Calculated properties

crystal, system, method, remark, lower limit of log10(uptake rate on TiN(100) / uptake rate on Si3N4) at 150 °C, lower limit of log10(uptake rate on TiN(100) / uptake rate on Si3N4) at 250 °C, upper bound on log10(r_TiN(100)/r_Si3N4) at 150 °C, upper bound on log10(r_TiN(100)/r_Si3N4) at 250 °C
bare TiN(100) versus amorphous Si3N4 with 4.3 NH2 and 4.3 NH per nm², "initial uptake of bis(ethylcyclopentadienyl)ruthenium after the inhibitor thiophene (100 Pa; a full layer wherever it stays), precursor at 10 Pa", transition-state theory on r²SCAN+rVV10 (no better than guessing on published processes), "this method missed its lab check on sticking probabilities; first steps on ideal surfaces, not a film's selectivity; one patch of a glass that a learned potential made; the limits are for a further step that takes 1 s or no time; the slab has a lower form; this approach missed its lab check on selectivity", 16.6, 13.5, 21.8, 17.7